Computed values

Within r²SCAN+rVV10, the (11-28) facet of hexagonal thallium silver cadmium telluride (TlAgCd<sub>2</sub>Te<sub>3</sub>) in P6<sub>3</sub>/mmc is found to have a surface energy γ of 0.3 J/m^2.

a trigonal Li<sub>5</sub>MgSbTe<sub>2</sub>(0001) slab in P-3m1 was studied in r²SCAN+rVV10, where its surface energy γ equals 0.3 J/m^2.

a rhombohedral Na<sub>3</sub>SbTeSe<sub>3</sub>(02-21) slab in R3m was studied in r²SCAN+rVV10, where its surface energy γ equals 0.3 J/m^2.

Within DFT (r2SCAN), a triclinic AgHg<sub>6</sub>InSi<sub>4</sub>O<sub>4</sub>F<sub>24</sub>(141) slab in P1 is found to have a surface energy γ of 0.3 J/m^2.

Within r²SCAN+rVV10, the (11-4) facet of monoclinic copper gold telluride (CuAu<sub>3</sub>Te<sub>4</sub>) in C2/m is found to have a surface energy γ of 0.2 J/m^2.

The (100) facet of orthorhombic cesium magnesium germanide (Cs<sub>2</sub>MgGe<sub>4</sub>) in Cmcm was studied in DFT (r2SCAN), where its surface energy γ equals 0.2 J/m^2.

Within DFT (r2SCAN), the (31-2) surface of VCo3Pd2 in C2/m is found to have a surface energy γ of 1.9 J/m^2.

Within r²SCAN+rVV10, the (100) surface of Ba2Zn2Be2Mn2As2Te5 in I-4m2 is found to have a surface energy γ of 0.9 J/m^2.

The (103) facet of tetragonal manganese ruthenium gallium germanide (MnRu<sub>2</sub>Ga<sub>2</sub>Ge) in P4mm was studied in DFT (r2SCAN), where its surface energy γ equals 1.3 J/m^2.

The (101) surface of Mg2NbN3 in Cmcm was studied in DFT (r2SCAN), where its surface energy γ equals 1.6 J/m^2.

Within DFT (PBEsol), a tetragonal intermetallic CoZn<sub>2</sub>Sn(112) slab in P4<sub>2</sub>/mnm (nonmagnetic calculation) is found to have a surface energy γ of 1.2 J/m^2.

The (010) facet of orthorhombic molybdenum boride (Mo<sub>3</sub>B) in Cmcm was studied in DFT (r2SCAN), where its surface energy γ equals 2.9 J/m^2.